Simulation summary

(111) facet of Y₂O₃ in the bixbyite structure, hydroxylated to 3.1 bridging OH per nm², O atom (in C5H7O2; bonded to C, and to 2 Y of the surface) of reacted acetylacetone (enol) (split into C5H7O2 (on Y) and H (on O)), coverage 0.52 × 10¹⁴ cm⁻² by PBEsol ΔSCF on r²SCAN+rVV10 geometries (remark: not checked against measurements; other products may be lower) -> core-level O 1s binding-energy shift (relative to O bonded to C in gaseous Hacac) -1.52 eV
amorphous In-Ga-Zn oxide (In:Ga:Zn = 3:1:1), O atom (bonded to 3 In and 1 Ga; 2.64 Å from the defect) at interstitial H (charge +1; as a hydroxyl; nearest metals In at 2.3 Å, In at 2.6 Å, In at 2.7 Å, In at 2.9 Å and In at 3.3 Å) by LAK on r²SCAN geometries (remark: such values missed their lab check; a learned potential made the glass; includes a lasting rearrangement of the glass; the sign means little, as η is near 1) -> quadrupole coupling C_Q of ¹⁷O -1.89 MHz
aqueous In–As oxidation reaction between H₂O₂ and the In(OH)₂(H₂O)–AsH₂ molecular cluster model of InAs, etchant 1 mol dm⁻³, 1 additional explicit solvent water, stepwise oxidation by r²SCAN-D4/SMD//B3LYP-D4 (remark: this method missed its lab check; the metal has fewer neighbors than in many solids, so may react far more easily than its film; the metal may hold too few waters; ωB97M-V's barriers on metals are below measured ones) -> Gibbs energy barrier at 25 °C (largest rise from the reactants or any minimum reached first) 73.3 kJ/mol, log10 of the Eyring rate per bond in s⁻¹ (25 °C, 1 mol/L of etchant) -0.1
clean C54-TiSi₂(001) slab, surface Ti atom (bonded to 7 Si, and to N of the adsorbate; 0.1 Å above the adsorbate-free surface's top heavy atom; one of 2 alike) beside intact adsorbed Zr(NMe2)4, coverage 0.64 × 10¹⁴ cm⁻² by r²SCAN ΔSCF on r²SCAN+rVV10 geometries (remark: its lab check passed, but had no case like this; the thin slab distorts; the surface is metastable, as it has a lower form; a bond of the surface opens) -> core-level Ti 2p3/2 binding-energy shift (relative to the substrate's own line) 0.72 eV, initial-state part of the Ti 2p3/2 shift (relative to the substrate's own line) 1.01 eV, final-state (screening) part of the Ti 2p3/2 shift (relative to the substrate's own line) -0.29 eV
polar Pca2₁ phase of Hf₀.₅Zr₀.₅O₂ with 12.5 cat.% Sc and 6.25 cat.% W, stress-free cell, one SQS of composition Hf₁₃Zr₁₃Sc₄W₂O₆₄, uniform +P to -P reversal, polar ↔ spacer layers by r²SCAN+rVV10 -> mean travel of the anions relative to the cations 0.525 Å, effective charge of an anion over its travel -1.94 e
polar Pca2₁ phase of HfO₂ with 12.5 cat.% Y and 6.25 cat.% W, stress-free cell, one SQS of composition Hf₂₆Y₄W₂O₆₄, uniform +P to -P reversal, polar ↔ spacer layers by PBEsol (remark: not checked against measurements) -> energy of the reversed state relative to the start, with the dopants left in place 5.8 meV per formula unit, spontaneous polarization (half the charge switched along c) 49.1 μC/cm²
hexagonal La2O3 in P-3m1, Si on La's site, net spin 0 μB at charge +1 and 1 μB at charge 0 by HSE06 (remark: one charge is never the lowest (negative U); depends on the cell's size; the host also self-traps holes; such values missed their lab check) -> emission width at 0 K (hole capture at charge 0) 0.46 eV
amorphous ternary oxide containing indium and gallium in a mole ratio of 1 to 5, In atom (with a share of the trapped electrons; neighbours O at 2.17, 2.21, 2.24, 2.32 and 2.33 Å; nearest metal Ga at 2.66 Å; 1.94 Å from the defect) at an O vacancy holding one H (charge -1; as H on metal; the missing O was bonded to 1 In and 2 Ga; nearest metals Ga at 1.7 Å, In at 1.9 Å, Ga at 2.1 Å, Ga at 3.1 Å and Ga at 3.6 Å) by HSE06 on r²SCAN geometries (remark: such values missed their lab check, which had only other elements; a learned potential made the glass; metals trap two of the electrons, and in HSE06 such forms are almost never as stable as charge +1) -> quadrupole coupling C_Q of ¹¹⁵In -258 MHz, field-gradient asymmetry η 0.51
aqueous cleavage of the Si-C bond of Si(OH)2F-CH2SiH3 (a cluster model of SiC or SiCO) by OH⁻ with N(CH3)4⁺, associative mechanism, 3 additional explicit waters, preformed etchant complex at 1 mol/L by ωB97M-V/SMD//B3LYP-D4 (remark: this method missed its lab check; the change with temperature is unreliable) -> Gibbs energy barrier at 80 °C (largest rise from the reactants or any minimum reached first) 115.5 kJ/mol, log10 of the Eyring rate per bond in s⁻¹ (80 °C, 1 mol/L of preassociated etchant) -4.2
tantalum disilicide (TaSi₂) in P6₂22, C40 crystal, stretched in the [21̄1̄0] direction, cell otherwise free to relax by PBEsol (remark: not checked against measurements) -> engineering tensile strain at the peak stress 17.5 %
cubic strontium titanate in Pm3̄m, Ca-for-Sr substitution (Ca(Sr)) by DD-RSH-CAM -> lowest stable charge 0.00 e
magnesium oxide (MgO), B–Ga complex (B(Mg)–Ga(Mg)), charge 0, Cs symmetry, local vibrational mode: the 2nd highest of 3 by RPBE at r²SCAN's lattice (remark: its lab check passed, but had no case like this) -> harmonic wavenumber 1045 cm-1
bare a-Al₂O₃, surface Al atom (bonded to 4 O, and to Cl of the adsorbate; 1.0 Å below the adsorbate-free surface's top heavy atom) beside intact adsorbed BCl3, coverage 0.90 × 10¹⁴ cm⁻² by PBEsol ΔSCF on r²SCAN+rVV10 geometries (remark: its lab check passed, but had no case like this; one small patch, and a learned potential made the glass; its calibration, in a metal, may not carry over; at best metastable, as a reacted form is lower; a bond of the surface opens) -> core-level Al 2p3/2 binding energy (from the vacuum level of the adsorbate-free surface, calibrated to one measured line) 80.64 eV
vitreous ZnSnO₃, reaction Sn-O + NH3 → Sn-NH2 + H-O of one molecule with one Sn-O bond, at one 1.96 Å bond between the attacked Sn (bonded to 5 O) and the leaving O (bonded to 1 Sn and 2 Zn, at 110° and 112° to the bond), selected for its low transition state by r²SCAN+rVV10 (remark: barely checked against measurements; a learned potential made the glass; other bonds change too; probably about 0.2 eV too low, to judge by coupled cluster on molecules; the search is unsure in glasses with a metal; the attacked bond doesn't fully break; includes a lasting rearrangement of the glass; a higher saddle may lie on the way) -> transition-state energy (relative to the free gas and the empty glass) 1.01 eV
gaseous 3-hexyne, C atom (bonded to 2 C; one of 2 alike), isolated molecule by CCSD(T) with a fixed core hole on r²SCAN+rVV10 geometries -> core-level C 1s binding-energy shift (relative to C bonded to 4 H in gaseous CH4) -0.91 eV
one Na adatom on freestanding perfect 1H-WSe₂ monolayer with the in-plane lattice expanded by 2% biaxially by rev-vdW-DF2 on r²SCAN+rVV10 geometries (remark: the same calculation in r2SCAN+rVV10 missed its lab check) -> binding energy (at its deepest site, against the free atom, positive if bound) 0.78 eV, energy relative to the free atom (at the transition state for passing through) 4.24 eV